## orthorhombic Nb4TeS (space group Imma)
HSE12s results
remark: doubtful: it includes the strain energy of another functional's geometry
mixing enthalpy with respect to P4/nmm Nb2Te and P4/nmm Nb2S: -11.28 meV per atom